First-principles data

| Formula | Space group | Case | Theory | Remark | Result |
|---|---|---|---|---|---|
| 4H-carborundum | - | (B<sub>Si</sub>–B<sub>Si</sub>) defect complex, 4H polytype, charge -1, spin 1/2, on the hexagonal site of Si and the hexagonal site of Si, about C1 symmetry, nucleus: C with 1 B at 1.79 Å and 3 Si at 1.88 to 1.89 Å, 2.72 Å from the atom with the most spin | HSE | - | A<sub>iso</sub>(¹³C) 42.3 MHz; b(¹³C) (where A∥ = a + 2b) 7.73 MHz; ∫(ρ↑ − ρ↓) dV over the atom's Voronoi cell 0.075 electrons; site-projected net spin of s character (PAW sphere) 0.007 electrons; local p-channel spin population (PAW-sphere projection) 0.043 electrons |
| gaseous NMe2 | - | name: dimethylaminyl radical | ωB97M-V without VV10//ωB97X-D3(BJ) | - | molecular dipole moment 1.77 D |
| Cu<sub>2</sub>O(100) with a bridging OH density of 5.6 nm⁻², as a model of the native oxide on Cu | - | reaction Ru(tmm)(CO)3 → Ru(tmm)(CO)2* + CO (Ru(tmm)(CO)3 = tricarbonyl(trimethylenemethane)ruthenium) at a full inhibitor layer of acetylacetone (enol) (bound by Hacac + OH* → C5H7O2* + H2O; 2.8 per nm²), less one molecule per cell,, 1.43 nm² cell | optB88-vdW//r2SCAN+rVV10 | not checked against measurements | E(adsorbed products) − E(separated reactants) 0.53 eV; reaction energy to the fully separated products, referenced to the separated reactants 0.69 eV |
| B3-type Al<sub>0.67</sub>Sc<sub>0.33</sub>N with Lu at 16.7% cation-site occupancy | - | stress-free, one quasi-random Al24Sc16Lu8N48 cell | r²SCAN | not checked against measurements | cell length a 4.659 Å |
| amorphous HfO2 | - | one Kr atom, at one cell's bottleneck, in a ring of 5 Hf and 5 O atoms, centred 0.69 Å from the nearest atom of the undisturbed glass, closest contact Kr to Hf 2.53 Å | r2SCAN on r2SCAN+rVV10 geometries | not checked against measurements; a learned potential made the glass; bonds of the glass change; a lower path may be missing | permeation energy barrier ΔE<sub>perm</sub> (top of the easiest pathway through the glass, with the free gas as zero) 6.97 eV; activation energy for diffusion, from the most stable site to the top of the easiest path through the glass 5.26 eV |
| an isolated pair of neutral Ni and Ge atoms | - | lowest electronic state found, head-on collision, by centre-of-mass energy | scalar-relativistic CCSD(T) | not checked against measurements | minimum internuclear distance at a collision energy of 1 eV 1.628 Å; minimum internuclear distance at a collision energy of 3 eV 1.557 Å; minimum internuclear distance at a collision energy of 10 eV 1.411 Å; minimum internuclear distance at a collision energy of 30 eV 1.223 Å; minimum internuclear distance at a collision energy of 300 eV 0.779 Å |
| gaseous water (H2O) | - | O atom (bonded to 2 H), isolated molecule | r2SCAN+rVV10 | - | O–H bond length 0.96 Å |
| single Cl atom adsorbed on a free-standing β-arsenene monolayer | - | - | dielectric-dependent range-separated hybrid r2SCAN | - | stable charge state, max. 1 e; minimum stable defect charge q<sub>min</sub> -1 e |
| gas-phase reaction AgCl(vtms) → AgCl + SiMe3(vinyl) | - | vtms: vinyltrimethylsilane | CCSD(T)//PBE0-D3(BJ) | not checked against measurements | bond dissociation enthalpy, ΔH_298 133.6 kJ/mol |
| the reaction CH2C(C)CH2* + O* → CH2C(C)CH* + OH* on Mo(111) | - | - | r2SCAN+rVV10//rev-vdW-DF2 | the same calculation in rev-vdW-DF2 missed its lab check | barrier height from the separately adsorbed reactants 0.94 eV |
| α-cristobalite SiO<sub>2</sub>(101) surface with 4.9 single silanol groups per nm² | - | band of the C-H stretch of CH2 bonded to C and N (the lower in wavenumber of 2 such; one mode per cell) at the reacting site after the step O-H* + Hf(NEtMe)4 → O-Hf(NEtMe)3* + HNEtMe, 1.6 nm² cell | rev-vdW-DF2 | such values missed their lab check in r2SCAN+rVV10; the product may have lower forms | vibrational frequency in the harmonic approximation 2835 1/cm |
| gas-phase reaction SiH3(NCO) → SiH2 + HNCO | - | - | PBE0-D3(BJ) | - | absolute value of the TS imaginary frequency 1146 1/cm; interatomic distance between silicon and hydrogen in the transition state, for the bond that breaks 1.688 Å; interatomic distance between silicon and nitrogen in the transition state, for the bond that breaks 1.986 Å; d<sub>TS</sub>(N-H), forming bond 1.222 Å |
| a-Ga-Zn-O (cation ratio Ga:Zn = 2:1) | - | Ga atom (bonded to 4 O; 3.81 Å from the defect) at an O vacancy (charge 0; the missing O was bonded to 3 Ga; nearest metals Ga at 1.4 Å, Ga at 1.6 Å, Ga at 2.3 Å, Zn at 3.2 Å and Ga at 3.3 Å) | LAK on r2SCAN geometries | such values missed their lab check; a learned potential made the glass | gallium-71 quadrupolar coupling C_Q -12.4 MHz |
| D513 Ni2Al3(11-20) / 7 atomic planes of Ta-terminated rock-salt TaN(111) / D513 Ni2Al3(11-20) junction | - | listed from the bottom up, matched at 4:16:4 surface cells, strained by up to 2.1%, close-packed rows parallel | LAK + Landauer transport | the same calculation in r2SCAN missed its lab check on sharp joins of pure metals; an idealized interface | specific resistance (resistance × area) 3.78 fΩ m²; average electron reflection coefficient 67.5 %; Landauer–Büttiker conductance per unit area 0.1785 ×10¹⁵ S/m² |
| clean W(110) surface | - | reaction Ru(tmm)(CO)3 → Ru(tmm)(CO)2* + CO* (Ru(tmm)(CO)3 = tricarbonyl(trimethylenemethane)ruthenium) at a full inhibitor layer of trimethoxy(propyl)silane (bound by Si(nPr)(OMe)3 → SiC5H13O2* + CH2O* + ½ H2; 2.0 per nm²), 1.48 nm² cell, gas at 10 Pa | transition-state theory on rev-vdW-DF2//r2SCAN+rVV10 | not checked against measurements; a spectator ligand has slipped on or left its metal; from a constrained structure, not a true saddle; other bonds change too; the inhibitors move aside, over an unknown barrier; the product can fall back, so it assumes a further step that takes 1 s; the top may be a constrained point on the way into the layer; with estimated vibrations | base-10 logarithm of the per-site net rate in s⁻¹ at 150 °C, assuming no competing reactions -19.1; base-10 logarithm of the per-site net rate in s⁻¹ at 250 °C, assuming no competing reactions -16.8; base-10 logarithm of the per-site net rate in s⁻¹ at 350 °C, assuming no competing reactions -16.7 |
| elemental tantalum | Im-3m | freestanding 0.7-nm-thick (110)-oriented thin film, 3 atomic layers, with 6.5 Cl atoms/nm² adsorbed in an ordered layer on the top face, 300 K, current along [1-1-1] | RPBE on rescaled r2SCAN geometries | not checked against measurements | width-normalized ballistic conductance 9.36 G₀/nm; ballistic electrical conductance divided by cross-section area 1.02 ×10¹⁵ S/m²; specific ballistic conductance (G/A) divided by its bulk value 0.606; bulk-normalized conductivity (CRTA, same τ as bulk) 0.421; ballistic conductance relative to the clean film along the same crystal direction 0.725 |
| reaction Ni(tmeda)* → Ni* + tmeda* on Ni/Si-terminated NiSi(111) | - | tmeda: tetramethylethylenediamine | optB88-vdW//rev-vdW-DF2 | the same calculation in rev-vdW-DF2 missed its lab check | E<sub>TS</sub> − E<sub>IS</sub>, with the adsorbed reactant as initial state 0.93 eV |
| fluorine-terminated bixbyite-type In<sub>2</sub>O<sub>3</sub>(111) with a F surface density of 3.4 nm⁻² | - | reaction In(CH3)2* + F* → In vacancy + InF(CH3)2(g) at a top In atom (originally bonded to 3 O and 3 F), 1.78 nm² cell | RPBE//r2SCAN+rVV10 | not checked against measurements; a state may be metastable | ΔE<sub>des</sub> of the etch product 1.07 eV |
| gallium monoarsenide | - | point defect Ir<sub>i</sub>, net spin 1 μB at charge +2 and 2 μB at charge +1 | DD-r2SCAN | the spin is unsure; such barriers missed their lab check, and real ones can be far lower | E<sub>b</sub>,n (classical, CC diagram, q = +2 before capture) 2.48 eV; Marcus activation energy for hole capture by the defect in charge state +1 0.02 eV |
| aluminium nitride | P6<sub>3</sub>mc | ordered alloy with Si substituting for 1 of 8 Al atoms, wurtzite structure, neutral Al7SiN8 cell of symmetry P3m1, in tension along [0001], other stresses relaxed | HSE06 on r2SCAN geometries | not checked against measurements; earlier instabilities weren't tested | ideal tensile strength estimated at the r2SCAN peak strain 32.4 GPa |
| homogeneous gas reaction of MoO<sub>2</sub>Cl<sub>2</sub> with CO yielding MoOCl<sub>2</sub> and CO<sub>2</sub> by transfer of an oxygen atom | - | - | PW6B95-D3(BJ)//ωB97X-D3(BJ) | the same calculation in ωB97M-V missed its lab check on activation energies | Δ‡H at 298 K (triplet PES, referenced to separated reactants) 245.5 kJ/mol |
| hexagonal boron nitride | - | point defect Si<sub>B</sub> | DD-RSH-CAM | this method missed its lab check | most positive stable charge 1 e; lowest stable charge state q -1 e |
| the gas-phase dissociative ionization e⁻ + nPrCHO → CH3CH2CHCHO + H⁺ + 2 e⁻ | - | parent molecule: butanal | PBE0-D3(BJ)//ωB97X-D3(BJ) | - | thermodynamic threshold energy at 0 K 17.26 eV |
| elemental silicon | - | (V<sub>Si</sub>–C<sub>Si</sub>) defect complex, net spin 0 μB at charge 0 and 1 μB at charge -1 | HSE | the spin is unsure; may be a broken-symmetry spin state; from an extrapolated curve; such barriers missed their lab check, and real ones can be far lower | classical hole-capture energy barrier from the crossing of the configuration-coordinate curves, initial charge -1 0.62 eV |
| amorphous InGaZnO<sub>4</sub> surface at a coverage of 6.9 OH per nm² | - | C atom (in C6H18HfN3; bonded to 3 H and N; C-N 1.45 Å; one of 5 alike) of the adsorbed product of the step O-H* + Hf(NMe2)4 → O-Hf(NMe2)3* + HNMe2, coverage 0.86 per nm² | PBEsol ΔSCF on r2SCAN+rVV10 geometries | not checked against measurements; one small patch, and a learned potential made the glass; the surface is metastable, as it has a lower form; the product may have lower forms | C 1s binding energy minus that of C bonded to 3 H and one N in Hf(NMe2)4 gas -1.07 eV |
| pair of neutral Ga and Ge atoms in vacuum | - | lowest electronic state found, head-on collision, by centre-of-mass energy | scalar-relativistic LDA | not checked against measurements | minimum internuclear distance at a collision energy of 1000 eV 0.574 Å; minimum internuclear distance at a collision energy of 3000 eV 0.3999 Å |
| gaseous Co(allyl)(CO) | - | name: (allyl)(carbonyl)cobalt | ωB97M-V//ωB97X-D3(BJ) | not checked against measurements; spin-contaminated | IP_vert 6.99 eV; adiabatic ionization potential 6.77 eV |
| vacancy-compensated In-doped HfO<sub>2</sub> (monoclinic, P21/c) with 18.8% In on cation sites and 4.69% vacancies on O sites | - | stress-free, one quasi-random Hf26In6O61 cell | r2SCAN+rVV10 | - | average transverse effective charge Z*<sub>T</sub> of In 3.48 e; average transverse effective charge Z*<sub>T</sub> of Hf 5.03 e; average transverse effective charge Z*<sub>T</sub> of O -2.49 e |
| clean Cu(111) surface | - | O atom (bonded to 3 Cu of the surface) of reacted HO2 (split into OH (on Cu) and O (on Cu)), coverage 1.14 per nm² | RPBE ΔSCF on r2SCAN+rVV10 geometries | other products may be lower | O 1s XPS peak position on a Fermi-referenced binding-energy scale calibrated with one measured line 528.79 eV |
| niobium trialuminide | I4/mmm | point defect Ni<sub>Al</sub>, the 2b Al site, D022 structure | r2SCAN + defect scattering theory | not checked against measurements; only the initial slope, as a whole at.% may add far less; it's magnetic in only some functionals | Δρ<sub>0</sub>,avg/c in the dilute limit 129 μΩ cm per at.%; residual resistivity increase per at.% of defects along [100], dilute limit 128 μΩ cm per at.%; residual resistivity increase per at.% of defects along [001], dilute limit 132 μΩ cm per at.% |
| OH-terminated disordered RuO<sub>2</sub> layer on Ru(0001) at 3.8 OH/nm², modelling native ruthenium oxide | - | MoF6 adsorbed, 1.57 nm² cell | r2SCAN+rVV10 | a structure isn't fully relaxed; one patch of a glass that a learned potential made; the reference surface relaxed to a lower form | closest Mo···O contact, Mo of the molecule to O of the surface 1.87 Å; closest F···Ru contact, F of the molecule to Ru of the surface 2.15 Å; closest F···H contact, F of the molecule to H of the surface 1.93 Å; largest Mo-F bond stretch on adsorption 15 %; adsorbate net charge from Bader analysis -0.49 e |
| alpha-germanium(II) selenide | Pnma | point defect Sn<sub>Se</sub>, with the pure elements as reservoirs | r2SCAN+rVV10 with HSE06 band edges | not checked against measurements | defect formation energy with E<sub>F</sub> halfway between the VBM and CBM 2.16 eV; most stable charge state with the Fermi level at midgap 0.00 e |